r2SCAN gives the Si_Hf-Ta_Hf complex in ordered Hf0.5Zr0.5O2 (space group Pc) (polar orthorhombic phase, Hf and Zr in alternate (001) planes, charge -1, atom: Ta with 7 O at 1.93 to 2.19 Å, part of the defect) a ground-state Bader charge of Ta of 2.89 e.
r2SCAN on r2SCAN+rVV10 geometries predicts that a Ta atom (bonded to 4 N, and to Ru of the surface) of intact adsorbed Ta(NtBu)(NEt2)3 on Ru(0001) (clean surface) (at a coverage of 0.63/nm²) has a ground-state Bader charge of Ta of 2.09 e, a final-state partial charge on Ta from Bader analysis, including the charge of the core hole of 1.65 e and a Bader electrons gained by the adsorbate upon core-hole creation (overestimates the charge transfer) of 1.09.
r2SCAN on r2SCAN+rVV10 geometries predicts that a surface Ta atom (bonded to H and 10 Ta, and to C and Ga of the adsorbate; 0.1 Å above the adsorbate-free surface's top heavy atom) beside reacted GaEt3 (split into C2H5Ga (on Ta), C2H5 (on Ta), C2H4 (on Ta) and H (on Ta)) on Ta(110) (clean surface) (at a coverage of 0.81/nm²) (remark: other products may be lower) has a ground-state Bader charge of Ta of 0.38 e and a final-state partial charge on Ta from Bader analysis, including the charge of the core hole of -0.38 e.